Computed values

Within DFT (PBEsol), MAX-phase Nb2GaC is found to have a DOS near EF (about ±0.4 eV) of 0.421 states/eV per atom.
Within DFT (PBE), Mo3Ir (space group Pm-3n) is found to have a volume of 15.5 Å3/atom.
Within rev-vdW-DF2, a freestanding sheet of TaS2 (two layers, parallel, S over S) is found to have a work function φ of 5.29 eV.
Within rev-vdW-DF2, a freestanding sheet of SrPbPI (two layers, parallel, Pb over I) is found to have a cell parameter a of 4.288 Å, an average distance from each atom to its closest neighbor of 2.996 Å, a geometric thickness (center to center of the outermost atoms) of 14.53 Å and a centre-to-centre interlayer spacing of 9.257 Å.
Within DFT (PBE), GaAlSe3 (space group Cc, monoclinic) is found to have an average bond length from Se to its 2 closest atoms of 2.432 Å.
Pb2HfZrO6 (space group P4mm, tetragonal) (1 + 1 superlattice) was studied in DFT (PBE), where its directionally averaged hole effective mass (harmonic mean) equals 0.576 m₀.
Within DFT (r2SCAN), a freestanding sheet of Sb2Se2Te (two layers, parallel, Se over Te) (remark: doubtful) is found to have an ionization potential (IP) of 4.54 eV.
Within DFT (PBE), PdPtGeSi (space group Pm) (1 + 1 superlattice) is found to have a formation energy per atom of -0.53 eV atom⁻¹.
Within PET-OMat-S (machine-learned potential), YNiIr (space group Pma2, orthorhombic) (2 + 2 superlattice) is found to have a bulk modulus of 151 GPa.
Within DFT (r2SCAN), a freestanding sheet of MoSeTe (two layers, turned 180°, Te over Se) (remark: doubtful) is found to have a CBM depth below vacuum of 4.87 eV.
In2ScGaN4 (space group P3m1, trigonal) (2 + 2 superlattice) was studied in MACE-MPA-0+D3(BJ) (machine-learned potential), where its volume equals 14.2 Å3/atom.
A freestanding sheet of SnSSe (two layers, turned 180°, S over Se) was studied in PET-OMAD-S+D3(BJ) (machine-learned potential), where its binding energy per unit area between the two layers equals 0.317 J m-2.